Calculated properties

At the PBEsol level, substitutional B on the Ge site in ordered Sn0.5Ge0.5O2 (space group Cmmm) (1 in 8) shows a total spin moment ms of the cell of 0.926 μB and a maximum local spin moment of 0.245 μB. According to PBEsol, a (110) slab of CuMn4Ti5 (space group P4/mmm) (6.3 Å film) (remark: doubtful) has an average nearest-neighbor distance of 2.488 Å, a geometric slab thickness excluding atomic radii of 4.272 Å and a closest atom–atom distance of 2.395 Å. At the PET-OMat-S (machine-learned potential) level, CuV4Te8 (space group F-43m) shows a min. optical phonon freq. at Γ (imag. as negative) of 67.50 cm-1. According to r²SCAN+D3(BJ), ordered ZrSe0.5Te0.25S1.25 (space group Cm) has an average volume per atom of 24.9 Å^3/atom. At the LDA level, a (001) slab of VHfGe (space group P4/nmm) (14.4 Å film) (remark: doubtful: it includes the strain energy of another functional's geometry) shows an E_surf of 2.46 J/m2. At the r2SCAN level, a (11-20) slab of IrF3 (space group R-3c) (7.4 Å film) shows a theoretical energy band gap of 0.66 eV. According to PBEsol, Mo2CuZnO8 (space group P-1) (remark: doubtful) has a maximum local spin moment of 0.544 μB. According to r2SCAN, substitutional Ni on the Pd site (next to 4 Hf and 8 Pd) in AlPd6Hf (space group P4/mmm) (1 in 24) has a length of lattice vector a of 3.932 Å, a lattice constant c of 7.780 Å, a ⟨d⟩ from the doped site to its 12 NNs of 2.759 Å and a change in average atomic volume of -0.810 %.